At the r²SCAN+rVV10 level, the R-3m PtCoO₂(0001)/Pm-3n Nb₃Au(111) interface shows a work of separation of 6.16 J/m², a shortest distance across of 2.52 Å and a contact potential of 1.40 eV.
According to DFT-r2SCAN, TiAl on BAs(001) has an interface energy of 0.941 J/m².
At the r²SCAN+rVV10 with HSE06 band edges level, P4₂/nmc ZrO₂(101) on a P6₃/mmc MoS₂(0001) substrate shows a valence offset (film less substrate) of -2.47 eV and a conduction offset (film less substrate) of 1.78 eV.
According to r²SCAN+rVV10, monoclinic boron carbide (space group #5) has a net moment of 0.00 μB/atom.
According to DFT-r2SCAN, orthorhombic Tl₂Ge₂O₇(011) surface (space group #74) (remark: may be polar) has a surface energy of 1.02 J/m2.
At the r²SCAN+rVV10 level, the P4₂/mnm RuO₂(100)/F-43m GaSb(110) interface (remark: this method failed a lab check: work of separation) shows a work of separation of 1.19 J/m².
At the r²SCAN+rVV10 level, the F-43m BeTe(110)/Fd-3m Si(110) interface shows a work of separation of 1.98 J/m², a shortest distance across of 2.20 Å and an interface dipole of -0.622 eV.
At the r²SCAN+rVV10 level, P63/mmc Ho(10-10) on Cmcm InVO4(011) (remark: this method failed a lab check: work of separation) shows a work of separation of 4.66 J/m².
At the DFT-r2SCAN level, Ta6C5 (space group P3112) shows a density of 14.43 g/cm³, an energy above competing phases of -12 meV/atom, a cohesive energy of 8.52 eV/atom and a states at Fermi level of 0.25 per eV per atom.
According to DFT-r2SCAN, tetragonal ordered CaMgHf₁.₅Zr₀.₅O₆ (space group #76) has a net moment of 0.00 μB/atom.
According to DFT-r2SCAN, tetragonal Ir₂ZrMg₂ (space group #92) has a volume of 17.3 Å³/atom.
According to r²SCAN+rVV10, the Pnma LaGaO₃(100)/Pnma LaRhO₃(100) interface has a work of separation of 3.32 J/m², a shortest distance across of 1.99 Å and an interface dipole of 0.394 eV.
According to r²SCAN+rVV10, the Pm-3m ScPt(110)/Fm-3m HgF₂(110) interface has a shortest distance across of 1.88 Å and an interface dipole of -1.81 eV.
At the a dielectric-dependent hybrid + spin-orbit coupling level, PbZr0.5Ti0.5O3/SrSnO3 on BaSnO3(001) shows a hole barrier from the first layer into the second of 1.38 eV, a calculated first layer's gap of 3.09 eV and a calculated second layer's gap of 3.93 eV.
According to DFT-r2SCAN, the InAs(110)–Nb interface has an interface energy of 0.0216 J/m².
At the r²SCAN+rVV10 level, the P3₁21 GeO₂(10-10)/Immm CsS(011) interface shows a work of separation of 0.893 J/m², a shortest distance across of 2.36 Å and an interface dipole of 3.15 eV.